AgSn₂SbSe₄ (space group P2/m, monoclinic), 121Sb Mössbauer spectrum; r2SCAN+rVV10; isomer shift against InSb (Sb): -6.64 mm/s; quadrupole coupling (Sb): 1.24 mm/s; field gradient Vzz (Sb): -2.84 ×10²¹ V/m²; field gradient's asymmetry (Sb): 0.67
Cu2Au4GaSb (space group R-3m), 121Sb Mössbauer spectrum; DFT-r2SCAN; isomer shift against InSb (Sb): -3.49 mm/s; quadrupole coupling (Sb): -7.75 mm/s; field gradient Vzz (Sb): 17.7 ×10²¹ V/m²; field gradient's asymmetry (Sb): 0.00
Au₅Ge₂Sb₂ (space group C2/m, monoclinic), 121Sb Mössbauer spectrum; DFT-r2SCAN; isomer shift against InSb (Sb): -2.43 mm/s; quadrupole coupling (Sb): -4.90 mm/s; field gradient Vzz (Sb): 11.2 ×10²¹ V/m²; field gradient's asymmetry (Sb): 0.15
Sr₈BiSb₃I₄ (space group R3̄m, rhombohedral), 121Sb Mössbauer spectrum; r2SCAN+rVV10; isomer shift against InSb (Sb): 1.54 mm/s; quadrupole coupling (Sb): -2.51 mm/s; field gradient Vzz (Sb): 5.73 ×10²¹ V/m²; field gradient's asymmetry (Sb): 0.10
ordered La₃SbSe₁.₅S₀.₅ (space group C2/m, monoclinic), 121Sb Mössbauer spectrum; r2SCAN+rVV10; isomer shift against InSb (Sb): 1.16 mm/s; quadrupole coupling (Sb): -0.37 mm/s; field gradient Vzz (Sb): 0.83 ×10²¹ V/m²; field gradient's asymmetry (Sb): 0.40
PdSiSb (space group P2₁/c, monoclinic), 121Sb Mössbauer spectrum; DFT-r2SCAN; isomer shift against InSb (Sb): -0.62 mm/s; quadrupole coupling (Sb): -4.25 mm/s; field gradient Vzz (Sb): 9.69 ×10²¹ V/m²; field gradient's asymmetry (Sb): 0.53
Mg₂Pd₅Sb (space group Pbam, orthorhombic), 121Sb Mössbauer spectrum; DFT-r2SCAN; isomer shift against InSb (Sb): 2.18 mm/s; quadrupole coupling (Sb): -2.34 mm/s; field gradient Vzz (Sb): 5.33 ×10²¹ V/m²; field gradient's asymmetry (Sb): 0.02
Cs₄Ag₂BiSb (space group Amm2, orthorhombic), 121Sb Mössbauer spectrum; r2SCAN+rVV10; isomer shift against InSb (Sb): 0.93 mm/s; quadrupole coupling (Sb): 4.66 mm/s; field gradient Vzz (Sb): -10.6 ×10²¹ V/m²; field gradient's asymmetry (Sb): 0.88
Cs₂KSb (space group P6₃/mmc, hexagonal), 121Sb Mössbauer spectrum; r2SCAN+rVV10; isomer shift against InSb (Sb): 0.85 mm/s; quadrupole coupling (Sb): -0.28 mm/s; field gradient Vzz (Sb): 0.65 ×10²¹ V/m²; field gradient's asymmetry (Sb): 0.00
GdZrSb (space group I4/mmm, tetragonal), 121Sb Mössbauer spectrum; r2SCAN+rVV10; isomer shift against InSb (Sb): 2.06 mm/s; quadrupole coupling (Sb): -0.98 mm/s; field gradient Vzz (Sb): 2.24 ×10²¹ V/m²; field gradient's asymmetry (Sb): 0.00
SbH₄PO₄F₆ (space group C2/c, monoclinic), 121Sb Mössbauer spectrum; r2SCAN+rVV10; isomer shift against InSb (Sb): 10.07 mm/s; quadrupole coupling (Sb): -1.69 mm/s; field gradient Vzz (Sb): 3.86 ×10²¹ V/m²; field gradient's asymmetry (Sb): 0.17
half-Heusler TiRhSb, 121Sb Mössbauer spectrum; DFT-r2SCAN; isomer shift against InSb (Sb): 2.62 mm/s; quadrupole coupling (Sb): 0.00 mm/s
TiSbS₂ (space group R3̄m, rhombohedral), 121Sb Mössbauer spectrum; DFT-r2SCAN; isomer shift against InSb (Sb): -5.23 mm/s; quadrupole coupling (Sb): -11.31 mm/s; field gradient Vzz (Sb): 25.8 ×10²¹ V/m²; field gradient's asymmetry (Sb): 0.00
Zr₂Ni₂InSb (space group I4̄2d, tetragonal), 121Sb Mössbauer spectrum; DFT-r2SCAN; isomer shift against InSb (Sb): 2.68 mm/s; quadrupole coupling (Sb): -0.94 mm/s; field gradient Vzz (Sb): 2.14 ×10²¹ V/m²; field gradient's asymmetry (Sb): 0.00
SrYSb (space group I4/mmm, tetragonal), 121Sb Mössbauer spectrum; r2SCAN+rVV10; isomer shift against InSb (Sb): 1.70 mm/s; quadrupole coupling (Sb): 0.46 mm/s; field gradient Vzz (Sb): -1.06 ×10²¹ V/m²; field gradient's asymmetry (Sb): 0.00
TlAgSbBr₆ (space group P3̄1c, trigonal), 121Sb Mössbauer spectrum; r2SCAN+rVV10; isomer shift against InSb (Sb): -8.29 mm/s; quadrupole coupling (Sb): -0.51 mm/s; field gradient Vzz (Sb): 1.17 ×10²¹ V/m²; field gradient's asymmetry (Sb): 0.00
MgZrPd₂Sb₂ (space group I4̄2d, tetragonal), 121Sb Mössbauer spectrum; DFT-r2SCAN; isomer shift against InSb (Sb): 1.88 mm/s; quadrupole coupling (Sb): 3.46 mm/s; field gradient Vzz (Sb): -7.88 ×10²¹ V/m²; field gradient's asymmetry (Sb): 0.78
Na₃Sr₃Bi₂Sb (space group P6̄2m, hexagonal), 121Sb Mössbauer spectrum; r2SCAN+rVV10; isomer shift against InSb (Sb): 1.34 mm/s; quadrupole coupling (Sb): 3.05 mm/s; field gradient Vzz (Sb): -6.96 ×10²¹ V/m²; field gradient's asymmetry (Sb): 0.00
AuSbSe (space group Pca2₁, orthorhombic), 121Sb Mössbauer spectrum; r2SCAN+rVV10; isomer shift against InSb (Sb): -2.70 mm/s; quadrupole coupling (Sb): -11.14 mm/s; field gradient Vzz (Sb): 25.4 ×10²¹ V/m²; field gradient's asymmetry (Sb): 0.49
CaPdSb (space group Pnma, orthorhombic), 121Sb Mössbauer spectrum; DFT-r2SCAN; isomer shift against InSb (Sb): 1.41 mm/s; quadrupole coupling (Sb): -4.90 mm/s; field gradient Vzz (Sb): 11.2 ×10²¹ V/m²; field gradient's asymmetry (Sb): 0.15
Ca5Sb2Te2 (space group Cmce), 121Sb Mössbauer spectrum; r2SCAN+rVV10; isomer shift against InSb (Sb): 1.57 mm/s; quadrupole coupling (Sb): 1.88 mm/s; field gradient Vzz (Sb): -4.28 ×10²¹ V/m²; field gradient's asymmetry (Sb): 0.36
CsCuSb2Cl8 (space group P-1), 121Sb Mössbauer spectrum; r2SCAN+rVV10; isomer shift against InSb (Sb): -6.40 mm/s; quadrupole coupling (Sb): 9.58 mm/s; field gradient Vzz (Sb): -21.8 ×10²¹ V/m²; field gradient's asymmetry (Sb): 0.52
Zr₂PdSb (space group P2₁/m, monoclinic), 121Sb Mössbauer spectrum; DFT-r2SCAN; isomer shift against InSb (Sb): 2.13 mm/s; quadrupole coupling (Sb): 1.82 mm/s; field gradient Vzz (Sb): -4.15 ×10²¹ V/m²; field gradient's asymmetry (Sb): 0.66
Y₂Ag₃SbSe₆ (space group C2/m, monoclinic), 121Sb Mössbauer spectrum; DFT-r2SCAN; isomer shift against InSb (Sb): -7.71 mm/s; quadrupole coupling (Sb): -1.08 mm/s; field gradient Vzz (Sb): 2.47 ×10²¹ V/m²; field gradient's asymmetry (Sb): 0.77
NiSnSbO₆ (space group C2/c, monoclinic), 121Sb Mössbauer spectrum; DFT-r2SCAN; isomer shift against InSb (Sb): 7.69 mm/s; quadrupole coupling (Sb): 2.95 mm/s; field gradient Vzz (Sb): 6.73 ×10²¹ V/m²; field gradient's asymmetry (Sb): 0.98
Tl₂AcSbTe₄ (space group P2/m, monoclinic), 121Sb Mössbauer spectrum; r2SCAN+rVV10; isomer shift against InSb (Sb): -6.83 mm/s; quadrupole coupling (Sb): 1.48 mm/s; field gradient Vzz (Sb): -3.38 ×10²¹ V/m²; field gradient's asymmetry (Sb): 0.70
Pd₄AuSb (space group C2/m, monoclinic), 121Sb Mössbauer spectrum; DFT-r2SCAN; isomer shift against InSb (Sb): 0.90 mm/s; quadrupole coupling (Sb): -4.73 mm/s; field gradient Vzz (Sb): 10.8 ×10²¹ V/m²; field gradient's asymmetry (Sb): 0.50
AgSbF4 (space group I41md), 121Sb Mössbauer spectrum; DFT-r2SCAN; isomer shift against InSb (Sb): -3.75 mm/s; quadrupole coupling (Sb): 14.30 mm/s; field gradient Vzz (Sb): -32.6 ×10²¹ V/m²; field gradient's asymmetry (Sb): 0.46
Gd₂SbI₂ (space group P3̄m1, trigonal), 121Sb Mössbauer spectrum; r2SCAN+rVV10; isomer shift against InSb (Sb): 1.60 mm/s; quadrupole coupling (Sb): -0.47 mm/s; field gradient Vzz (Sb): 1.06 ×10²¹ V/m²; field gradient's asymmetry (Sb): 0.00
FrCuSb₂S₄ (space group C2/c, monoclinic), 121Sb Mössbauer spectrum; r2SCAN+rVV10; isomer shift against InSb (Sb): -3.96 mm/s; quadrupole coupling (Sb): 11.03 mm/s; field gradient Vzz (Sb): -25.2 ×10²¹ V/m²; field gradient's asymmetry (Sb): 0.57
SrLaMnSbO6 (space group Pc), 121Sb Mössbauer spectrum; DFT-r2SCAN; isomer shift against InSb (Sb): 7.60 mm/s; quadrupole coupling (Sb): -0.46 mm/s; field gradient Vzz (Sb): 1.04 ×10²¹ V/m²; field gradient's asymmetry (Sb): 0.90
YIrSbO (space group P4/nmm, tetragonal), 121Sb Mössbauer spectrum; DFT-r2SCAN; isomer shift against InSb (Sb): 1.46 mm/s; quadrupole coupling (Sb): 5.07 mm/s; field gradient Vzz (Sb): -11.6 ×10²¹ V/m²; field gradient's asymmetry (Sb): 0.00